Simulation summary

At the sX-LDA level, K4AgCl5 [I4] shows a calculated smallest direct gap of 4.630 eV.
According to optB88-vdW, the CaAuAgIn (110) surface [#216] (9.8 Å film) (remark: doubtful: it includes the strain energy of another functional's geometry) has a surface energy of 0.8 J/m².
According to sX-LDA, a sheet of CoAsO4 [C2/m] (2 layers) has an ionization potential of 10.3 eV.
According to hybrid DFT (HSE06), the Hg<sub>2</sub>Zn<sub>2</sub>STe<sub>3</sub> (010) surface [#8] (4.3 Å film) has an electron affinity of 3.2 eV.
According to SOGGA, AgSi<sub>2</sub>P<sub>3</sub> [#8] has a volume of 19 Å³ per atom.
At the SevenNet-l3i5 (machine-learned potential) level, SrScAu<sub>2</sub>Zn<sub>2</sub> [#12] shows a shear modulus (Hill average) of 15.23 GPa, a Young's modulus (Hill average) of 41.95 GPa, an elastic constant C11 of 101.8 GPa, an elastic constant C12 of 71.88 GPa, an elastic constant C13 of 33.30 GPa and an elastic constant C33 of 64.23 GPa.
According to PET-MAD-S 1.6+D3(BJ) (machine-learned potential), Na<sub>2</sub>AlGaP<sub>2</sub>H<sub>2</sub> [#8] has a volume of 17 Å³ per atom.
According to MACE-MPA-0 (machine-learned potential), a Nb substitutional (NbAg) in Ag [#225] (1 in 27) has a substitution energy of 1.6 eV.
At the MS2 level, Sc<sub>3</sub>CuCd<sub>3</sub>Si<sub>2</sub> [#189] shows a density of states within about 0.4 eV of the Fermi level of 0.377 states/eV per atom.
At the DFT-LDA level, Mn5Co [Cmmm] shows a net magnetic moment of 0.1 μB per atom.
At the AM05 level, a neutral missing Rh atom (VRh) (4-fold site) in YRh<sub>6</sub>Si<sub>4</sub> [#187] (33-atom cell, from the pure elements) (remark: doubtful: it includes the strain energy of another functional's geometry) shows a formation energy of 2.4 eV.
At the DFT (r2SCAN) level, a Nb atom occupying an Ir lattice site (NbIr) in Sr<sub>3</sub>CoIrO<sub>6</sub> [#167] (1 in 4) shows a density of states within about 0.4 eV of the Fermi level of 0.294 states/eV per atom, a spin polarisation near the Fermi level of -79.85 %, a net spin moment of the cell of 14 μB and a largest spin moment on one atom of 2.723 μB.
According to DFT (r2SCAN), a neutral Tl vacancy in LaHg2Tl [Fm-3m] (32-atom cell) has a density of states within about 0.4 eV of the Fermi level of 0.450 states/eV per atom.
According to hybrid DFT (HSE06), the (100) surface of Zr2VN2 [C2/m] (9.0 Å film) (remark: doubtful) has a calculated band gap of 0.0 eV.
According to WC, W<sub>2</sub>Mo<sub>4</sub>AlGa [#47] has a density of states within about 0.4 eV of the Fermi level of 0.425 states/eV per atom.
According to DFT (r2SCAN), the Sr<sub>2</sub>HfTe<sub>4</sub> (010) surface [#55] (13.1 Å film) has an ionization potential of 4.7 eV.